Computed values

At the r2SCAN+rVV10 level, rhombohedral CsSiBr3 (space group R3m) shows a formation energy from the elements of -1.13 eV per atom.